DFT results

We ran hybrid DFT (HSE06) on ZrGeSb (P4/nmm) and found that its average volume per atom is 20.9 Å^3/atom.

We ran rev-vdW-DF2 on CuZnGe (F-43m) (on the lattice of AuZnGe) and found that its D(E) averaged from about 0.2 eV below to about 0.2 eV above EF is 0.376 states/eV per atom and its average electron speed at the Fermi level is 10.00 10⁵ m/s.

We ran hybrid DFT (HSE06) on pyrochlore Lu2V2O7 (Fd-3m) (-2.4% uniaxial strain along [110]) and found that its average volume per atom is 10.9 Å^3/atom.

We ran DFT (r2SCAN) on BaSrLaHfO6 (Cm) and found that its volumetric mass density is 6.546 g/cm^3, its average nearest-neighbor distance ⟨dNN⟩ is 2.210 Å, its cell parameter a is 10.51 Å, its lattice parameter b is 6.095 Å, its lattice constant c is 6.138 Å and its lattice parameter β (conventional cell) is 124.5 °.